{"compound": "La2CoSb4", "space_group": "P-4m2", "method": "r2SCAN meta-GGA", "calculated bandgap [eV]": 0.00}
{"compound": "trirutile Al₂TeO₆", "method": "HSE06 hybrid DFT", "calculated bandgap [eV]": 4.41}
{"compound": "cubic Y₂FeS₄", "space_group": "Fd3̄m, No. 227", "method": "r²SCAN+rVV10", "calculated bandgap [eV]": 0.40}
{"compound": "SrBiCoSbO6", "space_group": "Pc", "method": "r²SCAN+U", "calculated bandgap [eV]": 3.20}
{"compound": "Be3Sb2P4", "space_group": "R3m", "method": "r²SCAN+rVV10", "calculated bandgap [eV]": 0.00}
{"compound": "hexagonal MnRh₂O₅H", "space_group": "P6̄m2, No. 187", "method": "HSE06 hybrid DFT", "calculated bandgap [eV]": 2.26}
{"compound": "cubic TiZnSn₆", "space_group": "Fm3̄m, No. 225", "method": "r2SCAN meta-GGA", "calculated bandgap [eV]": 0.00}
{"compound": "triclinic MgPtF₅", "space_group": "P1, No. 1", "method": "HSE06 hybrid DFT", "calculated bandgap [eV]": 2.35}
{"compound": "monoclinic MgGeO₂(OH)₂", "space_group": "P2₁, No. 4", "method": "HSE06+D3", "calculated bandgap [eV]": 5.33}
{"compound": "triclinic LiLu(NO₃)₄", "space_group": "P1, No. 1", "system": "start: r²SCAN", "method": "GW (G0W0 from r²SCAN)", "calculated bandgap [eV]": 7.93}
{"compound": "cubic LiBa₂BrO₆", "space_group": "Fm3̄m, No. 225", "method": "HSE06 hybrid DFT", "calculated bandgap [eV]": 2.52}
{"compound": "orthorhombic BaWF₈", "space_group": "Pmmn, No. 59", "method": "r2SCAN meta-GGA", "calculated bandgap [eV]": 3.87}
{"compound": "Gd3In5O12", "space_group": "P-3m1", "method": "HSE06 hybrid DFT", "calculated bandgap [eV]": 2.46}
{"compound": "trigonal FeGa₃N₄", "space_group": "P3m1, No. 156", "method": "HSE06 hybrid DFT", "calculated bandgap [eV]": 2.81}
{"compound": "orthorhombic Ca₃RhBi₃", "space_group": "Immm, No. 71", "method": "r²SCAN+rVV10", "calculated bandgap [eV]": 0.00}
{"compound": "MgScTaO5", "space_group": "P-1", "method": "r²SCAN+U", "calculated bandgap [eV]": 4.53}
{"compound": "tetragonal Be(NO₃)₂", "space_group": "I4̄2d, No. 122", "method": "r²SCAN+rVV10", "calculated bandgap [eV]": 4.35}
{"compound": "tetragonal Li₃CaCuTe₃", "space_group": "I4̄m2, No. 119", "method": "r²SCAN+rVV10", "calculated bandgap [eV]": 1.90}
{"compound": "triclinic CsCe(BO₃)(CN₂)", "space_group": "P1̄, No. 2", "method": "HSE06 hybrid DFT", "calculated bandgap [eV]": 2.43}
{"compound": "trigonal BaTiIrO₆", "space_group": "P312, No. 149", "method": "HSE06 hybrid DFT", "calculated bandgap [eV]": 2.00}
{"compound": "monoclinic aluminum orthophosphate", "space_group": "P2₁/c, No. 14", "method": "HSE06 hybrid DFT", "calculated bandgap [eV]": 7.44, "experiment": "AlPO4 (phase not stated): optical gap 8.1 eV"}
{"compound": "tetragonal Mo₃Co₄ZnGe₄", "space_group": "I4̄2m, No. 121", "method": "HSE06 hybrid DFT", "calculated bandgap [eV]": 0.63}
{"compound": "LiCaFeN2", "space_group": "P3m1", "method": "HSE06 hybrid DFT", "calculated bandgap [eV]": 2.13}
{"compound": "Ru2WO6", "space_group": "P21/c", "method": "r2SCAN meta-GGA", "calculated bandgap [eV]": 0.15}